formula, system, method, intrinsic atomic orbital partial charge on manganese [e], avg. IAO charge on a bound H2PO4 ligand [e], IAO group charge averaged over the water ligands [e], maximum hydrogen IAO charge [e], spin population on Mn
aqueous [Mn(H2PO4)2(H2O)4], "octahedral, sextet, ligand bound by 2 phosphoryl O, protonated at phosphoryl O ×4; ligand, in any protonation state: phosphate", ωB97M-V/SMD//B3LYP-D4 with no outer waters, 1.45, -0.82, 0.05, 0.439, 4.80